DFT results

When Li$_{3}$In (#225) is calculated with DFT (PBE), the lattice constant a is 6.646 Å, the calculated density is 3.070 g cm⁻³, the mean NN distance is 2.878 Å and the shortest interatomic distance is 2.878 Å.
When a (100) slab of Al$_{3}$PAs$_{2}$ (#119) (6.0 Å thin film) is calculated with HSE06@PBE, the calculated bandgap is 1.01 eV.